Simulation summary

At the PET-OMat-S (machine-learned potential) level, hexagonal V4InC2As in P-6m2 shows a bulk modulus B of 161 GPa. At the HSE06 level, MnMoAs2 in Pmn21 (spins up-up-down-down) shows a computed band gap Eg of 0.00 eV. According to r2SCAN0, orthorhombic BeZn4Se3Te2 in Imm2 has a computed smallest direct gap of 3.151 eV. According to PET-MAD-S 1.6 (machine-learned potential), monoclinic WTa2Al8 in C2/m (-3% [001] uniaxial strain, lateral dimensions fixed) has an E_strain of 10.97 meV atom⁻¹ and a uniaxial stress (tension positive) of -7.984 GPa.